crystal, measured, functional, formation energy [eV/atom]
geikielite (MgTiO3), "formation enthalpy = -1572.6 kJ/mol (geikielite, 298.15 K)", WC, -3.1